Task: estimate the PBEsol result for Hf5Ti3C8 [#8].
Answer: N(E) within ~0.4 eV of EF 0.162 states/eV per atom